Computed values

Task: estimate the PBE+D3(BJ) result for a (10-11) slab of gray antimony (Sb) (slab thickness = 14.4 Å).
Answer: calculated energy band gap 0.00 eV
Experimentally, bulk Sb (amorphous) has a band gap of 0.1 eV.

Q: What does DFT-PBE give for the (11-20) trigonal AuCu2 surface (space group P-3m1) (slab thickness = 5.6 Å)?
A: The calculated energy band gap is 0.00 eV.

Q: What does DFT-PBE give for monoclinic Sn3Si2GeO12 (space group P2)?
A: The calculated energy band gap is 1.98 eV.

Q: What does hybrid DFT (HSE06) give for triclinic La8O4SeS7 (space group P1)?
A: The calculated energy band gap is 3.14 eV.

Task: estimate the hybrid DFT (HSE06) result for the (010) chalcostibite CuSbS2 surface (slab thickness = 9.6 Å).
Answer: calculated energy band gap 1.47 eV
Measurements on bulk CuSbS2 (Pnma) find a band gap of 1.5 eV.

Q: What does DFT-PBEsol give for a 2D sheet of GeBiSbTe3Se?
A: The calculated energy band gap is 0.70 eV.

Q: What does HSE06@PBE give for the (110) surface of Rb2SiF6 (space group Fm-3m) (12.2 Å film)?
A: The calculated energy band gap is 8.73 eV.

Q: What does PBE+D3 give for a sheet of Mg2Sb2Se5S?
A: The calculated energy band gap is 1.00 eV.

Task: estimate the HSE06@PBE result for B3 BeSe.
Answer: calculated energy band gap 3.44 eV
As measured, it has a band gap of 4.2 eV.

Task: estimate the PBE+D3(BJ) result for Sb2S3 (space group C2/m).
Answer: calculated energy band gap 0.80 eV
In experiments on Sb2S3 (orthorhombic, Pnma), the band gap is 1.7 eV (300 K).

Q: What does DFT-PBEsol give for Ta2VSi6 (space group C222)?
A: The calculated energy band gap is 0.00 eV.

Task: estimate the DFT-PBEsol result for orthorhombic KLaC2O6 (space group Pmn2_1).
Answer: calculated energy band gap 3.88 eV